Simulation summary

Formula, Symmetry, Method, B0 [GPa]
In₄AlAs₃Sb₂, Cm, PET-MAD-S 1.6 (machine-learned potential), 52
Sn₄Se₅, I4/m, MACE-MPA-0 (machine-learned potential), 36
Ti₃MoRh₂, P3̄m1, PBEsol, 209
Ta₃W₂Mo, P4/mmm, EAM (force field), 234
BeZnTeS, Cm, PBEsol, 67
Ir₆Zn₃Al₂Ga, Cmmm, r2SCAN, 242
Sc₄Ru₈Ga₂AlIn, I4/mmm, PET-MAD-S 1.6 (machine-learned potential), 158
ScCu₂AlGa₂, Cccm, PET-OMat-S (machine-learned potential), 96
Hf₂RhAl₃, R3̄m, HSE06, 151
In₅AsSb₄, Cm, MACE-MPA-0+D3(BJ) (machine-learned potential), 46
Ca₅Ag, P4/mmm, PET-OMAD-S (machine-learned potential), 21
Nb5V, C2/m, PET-MAD-S 1.6 (machine-learned potential), 122